First-principles data

At the RPBE on r2SCAN geometries level, Y substituting for Si (YSi) in niobium disilicide (P6222, No. 180) (rich limits set by the pure elements or spontaneous vacancies, ignoring other compounds) (remark: not checked against measurements) shows a defect formation energy of dissolved Y, Nb-rich chemical potentials, bulk Y reference of 2.00 eV and a defect formation energy of dissolved Y, Si-rich chemical potentials, bulk Y reference of 2.79 eV. According to r2SCAN+rVV10 with HSE06 band edges, Ge substituting for Te (GeTe) in BiSbTe3 (P2/m, No. 10) (an ordered alloy, on the 2n site with 1 Sb + 2 Bi neighbours at a mean 3.04 Å) (remark: a further charge may be stable; this method missed its lab check) has a most positive stable charge of 0.00 e and a minimum stable charge state of -2 e. At the r2SCAN with HSE06 band edges level, Na on Hf's site in HfO2 (Pca21) (in the growth that favours it most, with chemical potentials relative to the elements of -2.32 eV for Na and -9.15 eV for Hf) (remark: not checked against measurements) shows a formation energy E_f of the defect with charge +1 for a Fermi level at the top of the valence band of 4.08 eV. At the HSE06 on r2SCAN geometries level, an O atom (bonded to 3 In and 1 Zn; 2.79 Å from the defect) at an O vacancy with one H 2.7 Å away (charge -1; as H on metal; the missing O was bonded to 3 In and 1 Zn; the metals nearest to the vacant site are In at 1.5 Å, In at 2.1 Å, Zn at 2.2 Å, In at 2.4 Å and In at 3.7 Å) in amorphous In-Zn-O with In:Zn = 2:1 (remark: such values missed their lab check; a learned potential made the glass; it may ionize in a larger cell; metals trap two of the electrons, and in HSE06 such forms are almost never as stable as charge +1) shows an oxygen-17 quadrupolar coupling C_Q of -2.29 MHz. At the r2SCAN meta-GGA level, P bound to the Si vacancy in vanadium disilicide (P6222, No. 180) (P next to 5 V and 9 Si, including the vacancy's formation, P taken from PH3 with release of H2, removed Si referred to the pure element) (remark: not checked against measurements) shows an E_sol (no ZPE) of -0.07 eV and a solution energy E_sol including zero-point energy of -0.25 eV. According to optB86b-vdW on r2SCAN geometries, Cd migration by the vacancy mechanism in TiSi2 (Cmcm) (on Si's site, paired with a vacancy of Si, axes a < c < b, rich limits set by the pure elements or spontaneous vacancies, ignoring other compounds) (remark: the same calculation in r2SCAN missed its lab check; diffusion in real samples may be far faster) has a diffusion activation energy at the equilibrium vacancy concentration under Ti-rich conditions of 0.65 eV and a diffusion activation energy at the equilibrium vacancy concentration under Si-rich conditions of 1.49 eV. According to r2SCAN meta-GGA, substitutional zinc on an tungsten site in a-W2C (mean over sites) (remark: a learned potential made the glass) has a net atomic charge of Zn from Bader analysis of 0.29 e, a Bader region volume of the Zn atom of 11.6 Å^3, an on-site magnetic moment of Zn of 0 μB and a shortest Zn–X distance (X = any atom) of 2.23 angstrom. At the r2SCAN+rVV10 level, the etch step (*O)SiF3 + HCOOH(g) → *OH + SiF3(OCHO)(g) (HCOOH breaking the last Si-O back bond; once the site has reacted with 2 HF) on hydroxylated α-cristobalite SiO2(101) (4.9 OH/nm², single silanols) (1.63 nm² cell) (remark: the saddle covers only a later part of the step; the saddle may be that of another motion; charges from the smooth valence density) shows a Bader charge of the reacting Si atom at the transition state of 3.27 e and a Bader charge of the reacting H atom at the transition state of 0.69 e. At the r2SCAN with semicore states level, an O atom (bonded to 4 In at 2.22 to 2.62 Å) in amorphous In-Zn-O with In:Zn = 5:1 (defect-free, quenched sample 7) (remark: such values missed their lab check; a learned potential made the glass; the sign means little, as η is near 1) shows an oxygen-17 quadrupolar coupling C_Q of -1.65 MHz. According to r2SCAN with semicore states, an In atom (bonded to 6 O at 2.04 to 2.44 Å) in amorphous In-Ga-O with In:Ga = 1:5 (defect-free, quenched sample 7) (remark: such values missed their lab check, which had only other elements; a learned potential made the glass) has a ¹¹⁵In C_Q of -300 MHz. According to r2SCAN on r2SCAN+rVV10 geometries, intact adsorbed CH3 on TiN(100) (clean surface) (coverage 0.86 per nm²) has a work function after adsorption of 3.17 eV. According to HSE06 on r2SCAN geometries, a Ga atom (bonded to 4 O; 2.46 Å from the defect) at interstitial H (charge +1; as a hydroxyl; nearest metals Zn at 2.2 Å, Ga at 2.5 Å, Zn at 2.5 Å, Zn at 2.9 Å and Ga at 3.0 Å) in amorphous Ga-Zn oxide (Ga:Zn = 1:2) (remark: such values missed their lab check; a learned potential made the glass; the sign means little, as η is near 1) has a C_Q(⁷¹Ga) of -15.8 MHz.